## beta-Ga2O3 (C2/m), Gd_Ga, octahedral Ga site, neutral charge state
HSE06 results
distance between Gd and its 3 nearest O neighbours: 2.16 Å
radial force constant kr between Gd and each of its 3 nearest O neighbours: 9.3 eV/Å²
4th shortest Gd–O interatomic distance: 2.28 Å
spring constant along the line from gadolinium to the 4th closest oxygen atom: 4.7 eV/Å²
distance from Gd to each of its 5th through 6th closest O neighbors: 2.31 Å
bond-stretching force constant k between Gd and its 5th through 6th closest O atoms: 3.6 eV/Å²

## bare SnO2(110) in the rutile structure, ordered monolayer of the alcohol C4H10O (R-OH → RO* + H*, R = butyl, H* on a surface anion), coverage 2.33 molecules nm⁻², 1 per surface cell
r²SCAN+rVV10 on rev-vdW-DF2 geometries results
remark: this kind of calculation missed its lab check; sensitive to the slab's thickness; such changes were mostly too negative
coating-induced vacuum level shift without band bending: -1.31 eV

## NH2NH adsorbed on Ru(10-15) precovered with 1.2 chd per nm², 1.69 nm² cell, chd: 1,3-cyclohexadiene
r²SCAN+rVV10//rev-vdW-DF2 results
remark: the same calculation in rev-vdW-DF2 missed its lab check on clean surfaces
E_form using NH3 gas and H2 gas as references: 0.11 eV

## m-ZrO2, Si_Zr–Sr_Zr center, q = -2
r²SCAN results
Bader charge of one O atom 2.9 Å from the defect center (higher value of the 2 types at that distance): -1.30 e
Q_O (Bader, single atom at r = 3.1 Å from the defect centre): -1.29 e
Q_O (Bader, single atom at r = 3.2 Å from the defect centre): -1.29 e
Q_O (Bader, single atom at r = 3.4 Å from the defect centre): -1.36 e
Q_O (Bader, single atom at r = 3.5 Å from the defect centre): -1.53 e
Q_Zr (Bader, single atom at r = 3.6 Å from the defect centre): 2.64 e

## hydroxylated MgO(111) (13.1 bridging OH/nm²), Mg atom (in C5H5MgO3; bonded to C, and to 3 O of the surface) of the adsorbed product of the step O-Mg(C5H5)* + O3 → O-Mg(C5H5O3)* (earlier: MgCp2 binds at O-H and loses Cp as CpH), surface coverage 1.09 nm⁻²
r²SCAN on r²SCAN+rVV10 geometries results
remark: the product may have lower forms
Bader charge on Mg in the ground state: 1.62 e
Bader charge on core-ionised Mg, counting the hole's positive charge: 2.10 e
Bader electrons gained by the adsorbate upon core-hole creation (overestimates the charge transfer): 0.24

## Si adatom defect on a suspended 1T-SnS2 monolayer
dielectric-dependent range-separated hybrid r²SCAN results
remark: depends on the cell's size; at one charge the adatom has sunk in, nearly as a split interstitial; the same atoms are lower as another defect; such values missed their lab check
acceptor ionization energy (-1/0): 3.16 eV
(-1/0) CTL below the CBM: 0.42 eV
ε(0/-1) vs. vacuum: -4.86 eV

## amorphous indium-gallium oxide (2:1 In:Ga), O atom (bonded to 2 In and 1 Ga; 2.94 Å from the defect) at an O vacancy (charge +2; the missing O was bonded to 2 In and 1 Ga; nearest metals Ga at 2.0 Å, In at 2.0 Å, In at 2.5 Å, In at 3.4 Å and In at 3.4 Å)
r²SCAN results
remark: not checked against measurements; a learned potential made the glass; without the cell's charged background, about 0.2 eV higher per unit of positive charge; with the core hole its sign may differ
initial-state contribution to the O 1s binding energy shift from the average over O atoms in the defect-free film: 0.60 eV
initial-state ΔBE(O 1s) vs. the same atom without the defect: 0.16 eV

## the gas-phase protolysis Mo(CH3O)2Cl3 + CH3OH → Mo(CH3O)3Cl2 + HCl
r²SCAN-D4//ωB97X-D3(BJ) results
remark: the same calculation in ωB97M-V missed its lab check on activation energies; the saddle lies below the separated products
activation enthalpy at 298 K relative to the separated reactants on the doublet surface: -25.5 kJ mol⁻¹

## monoclinic HfO2 (P21/c), Ta on Hf's site next to Y on Hf's site, charge 0
r²SCAN results
Q_O (Bader, single atom at r = 4.2 Å from the defect centre): -1.35 e

## zinc-blende SiGe (F-43m), Nb on Si's site, an ordered alloy, charge 0, spin 1/2, about D2d symmetry
PBEsol on HSE06 geometries results
total germanium spin population: 0.13 electrons
total niobium spin population: 0.78 electrons
total silicon spin population: 0.10 electrons

## Al/W co-doped tetragonal ZrO2 (P42/nmc) with 6.25% Al and 3.12% W on the cation sites, zero stress, one Zr29Al2WO64 special quasirandom structure (SQS)
r²SCAN results
remark: the same calculation in r2SCAN+rVV10 missed its lab check; the tetragonal cell is distorted, and is tetragonal only on average
ΔE vs. Pca2_1: -12.7 meV per formula unit

## Br-terminated Si(001)-(2×1), neutral N atom on Si's site, periodic surface cell, 2.36 nm²
RPBE//r²SCAN+rVV10 results
remark: r2SCAN+rVV10 missed its lab check; includes a rearrangement of the surface
ΔE(9→3) between dimer rows, negative when favorable: 0.17 eV
third-layer segregation energy under a dimer row, referenced to the ninth layer, negative if favourable: -0.37 eV
segregation energy to the 4th atomic layer from the 9th, between the dimer rows (negative = energetically favored): 0.15 eV
layer-9-to-layer-4 segregation energy, beneath-dimer-row position, negative values favour segregation: -0.27 eV
segregation energy from layer 9 to layer 6, negative if favorable: 0.01 eV

## single Ag adatom on the bare wurtzite ZnO(10-10) surface
rev-vdW-DF2 results
remark: the same calculation in r2SCAN+rVV10 missed its lab check on barriers
hopping barrier along the easiest diffusion direction: 0.047 eV
hopping diffusion barrier E_hop along the next-easiest direction after the easiest: 0.321 eV

## bare anatase-phase TiO2 (101) substrate, surface Ti atom (bonded to 5 O, and to O of the adsorbate; 0.7 Å below the adsorbate-free surface's top heavy atom) beside intact adsorbed iPrOH, surface coverage 0.86 nm⁻²
HSE06 ΔSCF on r²SCAN+rVV10 geometries results
remark: less sure for a transition metal in a compound
Ti 2p3/2 binding energy shift relative to the substrate peak: 0.03 eV

## Mo((CH3)3CN)2(N(CH3)2)2 adsorbed on Mo(321) precovered with 3.0 N(CH3)2 per nm², cell cross-section 1.67 nm^2
RPBE//rev-vdW-DF2 results
remark: the same calculation in rev-vdW-DF2 missed its lab check on clean surfaces; the program warned about an electronic state; an adsorbed state may be short-lived; it binds differently on the clean surface
change in adsorption energy relative to the clean surface (positive = weaker binding): 1.15 eV

## pristine Rh(111), ordered monolayer of the thiol C11H22S (R-SH → RS* + ½ H2, R = undec-10-enyl)
rev-vdW-DF2 results
remark: not checked against measurements; a small difference, which magnifies errors
grafting energy per additional molecule between grafting densities of 4.02 and 4.60 nm⁻² (negative = favourable): -2.4 eV
grafting energy per additional molecule between grafting densities of 4.60 and 5.36 nm⁻² (negative = favourable): -1.7 eV

## near-interface O vacancy with added NH, for a-Al2O3 on a-InGaZn4O7, d_int = 0.2 Å (in a-Al2O3, from interface #1)
TASK results
remark: one site in one model; one charge is only metastable; the passivant doesn't stay bonded at the defect; the same calculation in HSE06 missed its lab check
(0/-2) charge transition level above the VBM of amorphous InGaZn4O7: 2.79 eV

## amorphous In-Zn oxide (In:Zn = 1:5), O atom (bonded to 1 In and 3 Zn; 2.54 Å from the defect) at an O vacancy holding one H (charge -1; as H on metal; the missing O was bonded to 1 In and 3 Zn; nearest metals Zn at 1.7 Å, Zn at 1.9 Å, In at 2.1 Å, Zn at 2.6 Å and Zn at 2.9 Å)
r²SCAN results
remark: such values missed their lab check; a learned potential made the glass; it may ionize in a larger cell; metals trap two of the electrons, and in HSE06 such forms are almost never as stable as charge +1
¹⁷O quadrupole coupling constant (C_Q): 2.40 MHz
electric field gradient asymmetry parameter: 0.45

## ZrB2 (P6/mmm), Ga_Zr
RPBE on r²SCAN geometries results
remark: not checked against measurements; may not be converged with the cell's size
defect formation energy of dissolved Ga, chemical potentials fixed by bulk Ga and bulk Zr: 4.99 eV

## a-In–Ga–Zn–O with cation ratio In:Ga:Zn = 2:1:2, O atom (bonded to 1 In and 3 Zn; 3.81 Å from the defect) at two interstitial H from a split H2 (charge 0; as one H on metal and a hydroxyl; the metals nearest to either H are In at 1.9 Å, Zn at 2.4 Å, Zn at 2.4 Å, Zn at 2.5 Å and Zn at 2.5 Å)
LAK on r²SCAN geometries results
remark: such values missed their lab check; a learned potential made the glass
¹⁷O quadrupole coupling constant (C_Q): 1.11 MHz

## Si(100)-(2×1), with one Br on each dimer atom, one impact of a neutral 5 eV F atom, incident along the normal, aimed at a point 0.1 Å from the highest Si atom, on a line that passes 0.77 Å from Br 2.1 Å above the top and 0.10 Å from Si at the top, slab at 0 K
r²SCAN molecular dynamics results
remark: one trajectory, not a mean
kinetic energy of the remaining atoms at the end of the simulation (541 fs): 1.53 eV
ΔE_pot(t_end = 541 fs): 0.69 eV
energy extracted by the damping forces emulating the rest of the solid over the whole 541 fs run: 0.37 eV

## a-In–Ga–Zn–O with cation ratio In:Ga:Zn = 2:1:3, Zn atom (bonded to 5 O at 1.99 to 2.22 Å), melt-quench model no. 3, without defects
r²SCAN results
remark: such values missed their lab check; a learned potential made the glass
⁶⁷Zn quadrupolar coupling constant C_Q: 10.0 MHz
electric field gradient asymmetry parameter: 0.52

## tetragonal SrTiO3 (I4/mcm), Re_Ti, charge +2, spin 1/2, about C1 symmetry, nucleus: Sr with 12 O at 2.64 to 2.94 Å, 3.43 Å from the atom with the most spin
DD-PBE0 on HSE06 geometries results
remark: some of the distortion may be the host's own; the isotropic part lacks core polarization
a_iso(⁸⁷Sr): -0.58 MHz
⁸⁷Sr anisotropic hyperfine coupling b (A∥ = a + 2b): -0.13 MHz

## TiN (Fm-3m), (221) surface plane, unreconstructed step, vicinal (111) with Ti-terminated terraces, second-lowest-energy edge in PBEsol at midway chemical potentials, least-coordinated atom Ti (2 neighbours), 0.33 N atoms per period missing compared with bulk and terraces
GGA-PBEsol results
remark: not checked against measurements
vacuum work function: 3.99 eV
measured: TiN (Fm-3m): work function = 4.6 eV